Computed values

KNaZn₂P₂ (space group P4mm) by r²SCAN => highest zone-centre vibration of the computed cell 294.0 cm⁻¹
B₂NAs (space group Pmn2₁) by HSE06 => highest zone-centre vibration of the computed cell 1013 cm⁻¹
LiFeZrSnO₆ (space group R3) by r²SCAN (remark: not the ground state) => highest zone-centre vibration of the computed cell 666.5 cm⁻¹, largest spin moment on one atom 4.068 μB, energy of mixing from LiFeSn2O6 and LiFeZr2O6 in the R3 structure 21.00 meV/atom
tungsten diselenide (WSe₂) (space group R3̄m) by r²SCAN+rVV10 => highest zone-centre vibration of the computed cell 271.0 cm⁻¹
Hf2SeS3 (space group P-3m1) by r²SCAN+D3(BJ) => highest zone-centre vibration of the computed cell 334.9 cm⁻¹, energy of mixing from HfS2 and HfSe2 in the P-3m1 structure 2.717 meV/atom
Hf₃Se₂S₃Te (space group P1) by HSE06+D3 => highest zone-centre vibration of the computed cell 311.0 cm⁻¹, energy of mixing from Hf3Se5Te and Hf3S5Te in the R3 structure 0.203 meV/atom
Nb3Pd (space group Pm-3n) by PBEsol => highest zone-centre vibration of the computed cell 242.7 cm⁻¹, Poisson's ratio (Hill average) 0.333, longitudinal speed of sound in a polycrystal 5.668 km/s, transverse speed of sound in a polycrystal 2.835 km/s, elastic Debye temperature 369.1 K
ZnCd3S4 (space group Pm-3m) by r²SCAN => highest zone-centre vibration of the computed cell 274.8 cm⁻¹